Computed values

Crystal; System; Theory; Remark; Result
peroxide defect formed by hole self-trapping (charge state +2) in a-InGaZnO4; on atoms within a few Å of an O site at the top of the valence band, originally bonded to Zn at 1.95 Å, Ga at 1.95 Å, Zn at 2.00 Å, In at 2.17 Å; HSE06 (relaxed in HSE06); "a learned potential made the glass; not checked against measurements, and a related check on crystals missed; one site in one model"; defect correlation energy U_eff -0.60 eV
nitrogen incorporated in place of oxygen in an amorphous In-Ga-O network (In-to-Ga ratio of 1 to 1); at the oxygen site bound to gallium at 1.84 and 1.85 Å and to indium at 2.18 Å before defect formation; HISS; "a learned potential made the glass; not checked against measurements, and a related check on crystals missed; a single hole may be bound too weakly; one site in one model"; defect correlation energy U_eff 0.82 eV
AsGaIn≡As• centre near the interface of Al2O3 on As-terminated In0.5Ga0.5As(001); d = 0.9 Å into In0.5Ga0.5As, interface 1: upper As-term. In0.5Ga0.5As(001)/Al2O3; TASK; "one site in one model; the carrier is trapped on other atoms nearby; the same calculation in HSE06 failed its lab check on Si and SiC"; disproportionation energy U_eff for 2 D^q → D^(q+1) + D^(q−1), q = 0 0.52 eV
substitutional nitrogen impurity (N_O) in amorphous In-Ga-Zn-O of composition In:Ga:Zn = 1:1:2; O site, original bond lengths Ga–O 1.92 Å, Zn–O 1.94 and 2.03 Å, In–O 2.20 Å; HSE06 (relaxed in HSE06); "a learned potential made the glass; not checked against measurements, and a related check on crystals missed; one site in one model"; defect correlation energy U_eff -0.11 eV
N_O in a-Ga2O3; at an O site with original Ga–O bond lengths of 1.81, 1.89 and 1.90 Å; r²SCAN; "a learned potential made the glass; not checked against measurements, and a related check on crystals missed; a single hole may be bound too weakly; one site in one model"; defect correlation energy U_eff 0.24 eV
N on O's site in amorphous In-Ga-Zn oxide (In:Ga:Zn = 2:1:3); mean over sites; HISS; "a learned potential made the glass; not checked against measurements, and a related check on crystals missed; a single hole may be bound too weakly"; defect correlation energy U_eff 0.22 eV
N on O's site in amorphous In-Ga-Zn oxide (In:Ga:Zn = 2:2:1); mean over sites; r²SCAN; "a learned potential made the glass; not checked against measurements, and a related check on crystals missed; a single hole may be bound too weakly"; defect correlation energy U_eff 0.43 eV
interstitial H near the interface of SiO2 on Si(110); 0.0 Å into the Si from interface 2, bonded to 1 O at charge +1, bonded to 1 Si at charge -1; HISS; "one site in one model; its depth differs with its charge; the same calculation in HSE06 missed its lab check"; disproportionation energy U_eff for 2 D^q → D^(q+1) + D^(q−1), q = 0 -0.52 eV